Computed values

V_Ga close to the coherent Al0.5Ga0.5N/GaN(0001) heterointerface, Al0.5Ga0.5N strained to GaN, GaN (000-1) N-face against Al0.5Ga0.5N, interface 2, 1.6 Å into GaN, site bonded to 4 N / DFT-HSE06 (remark: one site in one model; this method missed its lab check) / isotropic hyperfine coupling constant A_iso of the 14N nucleus with the most spin density, charge state 0: 12.5 MHz